| crystal | symmetry | method | remark | relative energy E_rel vs. the MoSi2-type polymorph [meV atom⁻¹] |
|---|---|---|---|---|
| WSi2 | Fm-3m | WC | doubtful: it includes the strain energy of another functional's geometry | 898.2 |